Simulation summary

Crystal	Case	Theory	Remark	Result
chlorinated rutile TiO2(110), with 2.6 terminal Cl and 2.6 bridging Cl per nm²	C atom (bonded to 2 H, C and S) of intact adsorbed EtSH, coverage 0.87 per nm²	PBEsol ΔSCF on r2SCAN+rVV10 geometries	not checked against measurements	core-level C 1s binding-energy shift relative to C bonded to 2 H, C and S in gaseous EtSH -0.47 eV
aminated monoclinic HfO2(001), with 3.8 bridging NH2 and 3.8 bridging OH per nm²	C atom (bonded to 3 H and C; C-C 1.50 Å) of intact adsorbed acetylacetone (enol), coverage 0.95 per nm²	HSE06 ΔSCF on r2SCAN+rVV10 geometries	not checked against measurements; the surface is metastable, as it has a lower form; at best metastable, as a reacted form is lower	C 1s XPS chemical shift vs. C bonded to 3 H and one C (1.50 Å bond to its heavy neighbor) in gaseous acetylacetone -0.58 eV
α-cristobalite SiO$_{2}$(101) surface with 2.4 OSi(CH3)3 and 2.4 OH groups per nm²	C atom (in a molecule with no bond to the surface; bonded to 2 H, O and C) of intact adsorbed BuOH, coverage 0.61 per nm²	PBEsol ΔSCF on r2SCAN+rVV10 geometries	not checked against measurements; one of several forms of this termination	core-level C 1s binding-energy shift (relative to C bonded to 2 H, O and C in gaseous BuOH) -1.14 eV
amorphous Al2O3 with 7.2 OH per nm²	C atom (bonded to 2 H and 2 C; one of 2 alike) of intact adsorbed BuNH2, coverage 0.90 per nm²	HSE06 ΔSCF on r2SCAN+rVV10 geometries	not checked against measurements; one small patch, and a learned potential made the glass; the surface is metastable, as it has a lower form	core-level C 1s binding-energy shift (relative to C bonded to 2 H and 2 C in gaseous BuNH2, a mean over 2 such atoms) -0.11 eV
amorphous Si3N4 with 4.3 NH2 and 4.3 NH per nm²	C atom (in a molecule with no bond to the surface; bonded to 2 O and C) of intact adsorbed acetic acid, coverage 0.86 per nm²	r2SCAN ΔSCF on r2SCAN+rVV10 geometries	not checked against measurements; one small patch, and a learned potential made the glass; the surface is metastable, as it has a lower form; less sure, as electrons probably drifted into a level that the hole pulls down	C 1s binding energy minus that of C bonded to 2 O and C in gaseous AcOH -2.29 eV; C 1s final-state shift vs. C with 2 O and one C as nearest neighbors in AcOH vapor -1.55 eV
1 ML H(fcc)/Ru(0001)	C atom (in C12H33HfN4, which has no bond to the surface; bonded to 2 H, N and C; C-N 1.46 Å, C-C 1.51 Å) of reacted Hf(NEtMe)4 (turned into C12H33HfN4 (with H from the slab, with no bond to the surface)), coverage 0.63 per nm²	r2SCAN ΔSCF on r2SCAN+rVV10 geometries	not checked against measurements; other products may be lower; the hole is probably overscreened in this small cell	core-level C 1s binding-energy shift (relative to C bonded to 2 H, N and C in gaseous Hf(NEtMe)4, after adding the adsorbate-free surface's work function) 0.19 eV; final-state (screening) part of the C 1s shift (relative to C bonded to 2 H, N and C in gaseous Hf(NEtMe)4, after adding the adsorbate-free surface's work function) -1.43 eV
clean ($\bar{1}$11)-oriented monoclinic ZrO$_{2}$ surface	C atom (bonded to 3 H and In, and to Zr of the surface) of intact adsorbed InMe3, coverage 0.75 per nm²	PBEsol ΔSCF on r2SCAN+rVV10 geometries	not checked against measurements	ΔE$_{B}$(C 1s) relative to gas-phase TMIn (C bound to 3 H and In) -0.99 eV
bare TiN (100) substrate	C atom (bonded to H, 2 C and Mg; one of 6 alike) of intact adsorbed MgCp2, coverage 0.86 per nm²	PBEsol ΔSCF on r2SCAN+rVV10 geometries	not checked against measurements; partly dissociated, with a bond stretched by over 18%; the hole is probably overscreened in this small cell; a charge-transfer final state, so the main line may lie higher	core-level C 1s binding-energy shift (relative to C bonded to H, 2 C and Mg in gaseous MgCp2, after adding the adsorbate-free surface's work function) -1.83 eV
pristine p(2×2)-reconstructed Ge(100) with buckled dimers	C atom (bonded to 2 H and 2 C; one of 2 alike) of intact adsorbed Ru(EtCp)2, coverage 0.78 per nm²	HSE06 ΔSCF on r2SCAN+rVV10 geometries	not checked against measurements; partly dissociated, with a bond stretched by over 18%	core-level C 1s binding-energy shift (relative to C bonded to 2 H and 2 C in gaseous Ru(EtCp)2) -0.34 eV
4H-SiC(11$\bar{2}$0) with an overlayer of SiO$_{2}$	C atom (bonded to 3 Si at 1.77 to 1.78 Å; 2.1 Å from the defect's centre; 2.0 Å into the 4H-SiC from the interface) at a Si vacancy (charge -3; spin moment 1 μB; 3.8 Å into the 4H-SiC from the interface) in a stack	PBEsol ΔSCF on HSE06 geometries	atoms' shifts narrowly missed their lab check; one small model of the interface; the mean of any spin-split line	E$_{B}$(C 1s, with defect) − E$_{B}$(C 1s, same atom without defect) -2.92 eV
NiSi(010) (clean surface, Pnma indexing, b = shortest axis)	C atom (bonded to H and 2 C, and to Ni of the surface) of intact adsorbed pyrrole, coverage 0.89 per nm²	RPBE ΔSCF on r2SCAN+rVV10 geometries	not checked against measurements; the thin slab distorts; the surface is metastable, as it has a lower form	core-level C 1s binding-energy shift (relative to C bonded to H and 2 C in gaseous pyrrole, after adding the adsorbate-free surface's work function) -0.69 eV
Ir(111), with a quarter layer of O in fcc hollows (2×2)	C atom (in C3CoNO4; bonded to O and Co, and to Ir of the surface) of reacted Co(CO)3(NO) (split into C2CoNO3 (on Ir) and CO (on Ir and O)), coverage 0.98 per nm²	PBEsol ΔSCF on r2SCAN+rVV10 geometries	not checked against measurements; other products may be lower	C 1s BE shift (adsorbate-free surface WF added, ref. C bound to O and Co in Co(CO)$_{3}$(NO) gas) -2.38 eV